Calculated properties

Q: What does r2SCAN give for chalcopyrite LiInS2 (space group I-42d)?
A: The density is 3.389 g/cc, the mean nearest-neighbour distance is 2.446 Å, the lattice parameter a is 5.699 Å, the c is 11.22 Å and the ⟨d⟩ from the Li site to its 4 NNs is 2.436 Å.
As measured, LiInS2 (orthorhombic, Pna21) has a density of 3.54 g/cm³.

Task: estimate the PBEsol result for orthorhombic Au2CdSiSe2Te2 (space group Fmm2).
Answer: density 7.165 g/cc, mean nearest-neighbour distance 2.499 Å, lattice parameter a 8.574 Å, lattice parameter b 8.684 Å, c 11.80 Å and ⟨d⟩ from the Au site to its 4 NNs 2.633 Å

Task: estimate the r2SCAN result for Nb2Mo2CN2 (space group Imm2).
Answer: density 8.559 g/cc, mean nearest-neighbour distance 2.153 Å, lattice parameter a 4.309 Å, lattice parameter b 4.344 Å, c 8.660 Å and average distance from the Mo site to its first coordination shell 2.183 Å

Q: What does HSE06 give for K3BSb2 (space group C2/c)?
A: The density is 2.741 g/cc, the mean nearest-neighbour distance is 2.668 Å, the lattice parameter a is 10.40 Å, the lattice parameter b is 9.635 Å, the c is 9.675 Å and the cell angle beta (conventional cell) is 111.8 deg.